Computed values

Formula & Space group & System & Theory & Remark & top zone-centre optical mode [cm⁻¹] \\
\hline
InGa7Se6S2 & P3m1 & at 0.5 GPa & r2SCAN+D3(BJ) & without LO-TO splitting & 332 \\
LuTe & P-6m2 & on the lattice of ZrTe & GGA-PBEsol & without LO-TO splitting & 203 \\
tetragonal FeAlGe & P4/nmm & +4.5% [110]/[001] shear strain & PET-OMat-S (machine-learned potential) & without LO-TO splitting & 342 \\
AlBrI2 & P-1 & - & BEEF-vdW & without LO-TO splitting & 421 \\
rhombohedral AlB4P3As2 & R3m & 1.5 GPa & PET-OMAD-S (machine-learned potential) & without LO-TO splitting & 760 \\
hexagonal Ti6InGa & P-6m2 & - & MACE-MPA-0 (machine-learned potential) & without LO-TO splitting & 208 \\
orthorhombic copper germanium selenide & - & - & GGA-PBEsol & without LO-TO splitting & 263 \\
rhombohedral InGeSb2 & R-3m & - & GGA-PBEsol & without LO-TO splitting & 135 \\
tetragonal RbSrBi & P4/nmm & - & PET-OMat-S (machine-learned potential) & without LO-TO splitting & 121 \\
orthorhombic CuSn4 & Ccce & -2% uniaxial strain parallel to [010] & GGA-PBEsol & without LO-TO splitting & 163 \\
tetragonal Ca2AgCd & P4/mmm & - & HSE & without LO-TO splitting & 180 \\
orthorhombic WAlO4 & Cmmm & - & LDA & without LO-TO splitting & 900 \\